Computed values

Formula; Theory; Remark; Upper-terrace diffusion barrier (hopping) [eV]; Activation energy for adatom hopping along the foot of the step [eV]; Step-edge crossing barrier for a downward hop, referenced to the adatom at the upper edge [eV]; Step-edge (Ehrlich–Schwoebel) barrier for interlayer hopping, descent saddle minus terrace saddle [eV]; Exchange barrier for interlayer transport down the step, measured from the upper-edge site [eV]; Ehrlich–Schwoebel barrier for exchange (step-descent saddle energy minus terrace saddle energy) [eV]
a single Ti adatom at a close-packed step of V(110); RPBE; the same calculation in r2SCAN+rVV10 missed its lab check on barriers; 0.089; 0.198; 1.122; 1.203; 0.341; 0.422